[rSCAN] Cs2NaLiGe2F12 [C2] (remark: doubtful: it includes the strain energy of another functional's geometry): E_mix (ref. CsLiGeF6 and CsNaGeF6, both P312) = 2.648 meV atom⁻¹